First-principles data

1. MgAl₂O₄ spinel (space group No. 227), K replacing Mg: r2SCAN meta-GGA Bader charge of the K atom in charge state -1 0.78 e
2. YAl3N4 (space group Cm), K on Al's site, an ordered alloy, on the 2a site with 4 N neighbours at a mean 1.95 Å: r2SCAN meta-GGA (remark: this charge state isn't settled) Bader charge of the K atom in charge state +4 0.77 e, Bader charge of the K atom in charge state +3 0.76 e, Bader charge of the K atom in charge state -2 0.70 e